Simulation summary

W3MoO12 (I4mm), at 12 GPa | evGW@r²SCAN | calculated Eg^dir 1.509 eV
cadmium magnesium telluride (Cd₅Mg₂Te₇) (R3m, no. 160) | r2SCAN meta-GGA | electron band mass 0.12 mₑ
intermetallic Mn₂Zn₅Ga (Pbam, no. 55) | GGA-PBEsol | formation energy per atom -0.05 eV atom⁻¹
manganese niobium oxide (MnNbO₃) (R3̄c, no. 167) | GGA-PBEsol | calculated bandgap 0.00 eV
Sn₂Hg₂Se₃Te (Amm2, no. 38) | HISS+SOC | calculated bandgap 0.00 eV
intermetallic Zr₂Co₂Cu (C2/c, no. 15) | EAM (force field) (remark: doubtful: it relaxed to a cell whose proportions differ from the given one's by over 8%) | bulk modulus B 137 GPa
Y3Sc3P2As3Sb (Cm) | GGA-PBEsol | atomic volume 22.0 Å^3/atom
Ag7AuAl2Sb (Cm) | MACE-MPA-0 (machine-learned potential) | bulk modulus B 77 GPa